Calculated properties

PBE0-D3(BJ)//ωB97X-D3(BJ) predicts that gaseous NiOF⁺ (quintet, cation of: fluorooxonickel) (remark: the triplet is spin-contaminated, so the true gap may differ much; a ground state's spin is unsure) has a triplet–quintet electronic energy gap, E(triplet) − E(quintet) of 0.46 eV.

PBE0-D3(BJ)//ωB97X-D3(BJ) predicts that gaseous RuF(NH2) (name: amidofluororuthenium) has a triplet–quintet electronic energy gap, E(triplet) − E(quintet) of 0.45 eV.

ωB97M-V//ωB97X-D3(BJ) gives gaseous RuI3⁺ (quintet, cation of: ruthenium triiodide) (remark: a ground state's spin is unsure) a triplet–quintet electronic energy gap, E(triplet) − E(quintet) of -0.07 eV.

B2GP-PLYP-D3(BJ)//ωB97X-D3(BJ) gives gaseous W(NO)⁺ (quintet, cation of: nitrosyltungsten) (remark: the triplet is spin-contaminated, so the true gap may differ much; a ground state's spin is unsure; spin-contaminated) a triplet–quintet electronic energy gap, E(triplet) − E(quintet) of 0.03 eV.

r²SCAN-D4//ωB97X-D3(BJ) predicts that gaseous Ru(NH2)⁺ (quintet, cation of: amidoruthenium) has a triplet–quintet electronic energy gap, E(triplet) − E(quintet) of 0.37 eV.

r²SCAN-D4//ωB97X-D3(BJ) gives gaseous MnO2⁻ (quintet, anion of: manganese dioxide) a triplet–quintet electronic energy gap, E(triplet) − E(quintet) of 0.45 eV.

PBE0-D3(BJ)//ωB97X-D3(BJ) gives gaseous RuH2F⁺ (quintet, rearranged, cation of: fluorodihydridoruthenium) a triplet–quintet electronic energy gap, E(triplet) − E(quintet) of 0.26 eV.

B2GP-PLYP-D3(BJ)//ωB97X-D3(BJ) predicts that gaseous CoCl2(NHMe2)⁺ (quintet, cation of: dichloro(dimethylamine)cobalt) has a triplet–quintet electronic energy gap, E(triplet) − E(quintet) of 0.50 eV.

r²SCAN-D4//ωB97X-D3(BJ) predicts that gaseous Mo(iPrCp)H2⁻ (quintet, anion of: dihydrido(isopropylcyclopentadienyl)molybdenum) (remark: a ground state's spin is unsure) has a triplet–quintet electronic energy gap, E(triplet) − E(quintet) of 0.16 eV.

PBE0-D3(BJ)//ωB97X-D3(BJ) predicts that gaseous Co(NH2)2⁺ (quintet, cation of: diamidocobalt) (remark: the triplet is spin-contaminated, so the true gap may differ much) has a triplet–quintet electronic energy gap, E(triplet) − E(quintet) of 0.22 eV.

PBE0-D3(BJ)//ωB97X-D3(BJ) gives gaseous MoCl2(NMe2)⁻ (quintet, anion of: dichloro(dimethylamido)molybdenum) a triplet–quintet electronic energy gap, E(triplet) − E(quintet) of 0.46 eV.

r²SCAN-D4//ωB97X-D3(BJ) predicts that gaseous Mn(CO)4⁺ (quintet, cation of: tetracarbonylmanganese) (remark: a ground state's spin is unsure) has a triplet–quintet electronic energy gap, E(triplet) − E(quintet) of -0.14 eV.

ωB97M-V//ωB97X-D3(BJ) predicts that gaseous WFCl2⁻ (quintet, anion of: dichlorofluorotungsten) (remark: a ground state's spin is unsure) has a triplet–quintet electronic energy gap, E(triplet) − E(quintet) of 0.09 eV.

B2GP-PLYP-D3(BJ)//ωB97X-D3(BJ) predicts that gaseous V(SH)2⁻ (quintet, anion of: bis(sulfanyl)vanadium) (remark: the triplet is spin-contaminated, so the true gap may differ much) has a triplet–quintet electronic energy gap, E(triplet) − E(quintet) of 0.57 eV.

B2GP-PLYP-D3(BJ)//ωB97X-D3(BJ) predicts that gaseous Nb(NMe2) (name: (dimethylamido)niobium) (remark: the triplet is spin-contaminated, so the true gap may differ much) has a triplet–quintet electronic energy gap, E(triplet) − E(quintet) of 0.40 eV.

ωB97M-V//ωB97X-D3(BJ) gives gaseous Mo(allyl)(CO)⁺ (quintet, cation of: (allyl)(carbonyl)molybdenum) (remark: a ground state's spin is unsure) a triplet–quintet electronic energy gap, E(triplet) − E(quintet) of 0.12 eV.